DFT results

## ordered CdCl1.5Br0.5 (space group P3m1)
PBE+D3(BJ) results
lowest optical phonon at the zone centre (negative if imaginary): 20.61 cm⁻¹
mean electronic relative permittivity: 3.671

## wurtzite GeC (space group P63mc)
DFT (PBE) results
lowest optical phonon at the zone centre (negative if imaginary): 151.9 cm⁻¹
mean electronic relative permittivity: 8.037
long-wavelength refractive index (mean over directions): 2.835
birefringence (extraordinary less ordinary index): 0.061